First-principles data

HSE06 gives the (010) surface of SrO2 [C2/c] (7.6 Å film) a calculated E_gap of 3.47 eV. LDA predicts that MgBeC2N4 [C222] has a calculated E_gap of 3.57 eV. HSE06 gives the LiSnAs (10-11) surface [R-3m] (10.8 Å film) a calculated E_gap of 0.95 eV. r2SCAN gives HfZrCoSi2 [I-4m2] a calculated E_gap of 0.00 eV. HSE06 gives Al3BP4 [Cm] a calculated E_gap of 1.84 eV. sX-LDA predicts that Sr4SbBr5 [C2/m] has a calculated E_gap of 1.74 eV. r²SCANh predicts that Y4Hf2ZrO12 [P1] has a calculated E_gap of 5.86 eV. PBEsol predicts that the D024 ZrPd3 (0001) surface (16.1 Å film) has a calculated E_gap of 0.00 eV.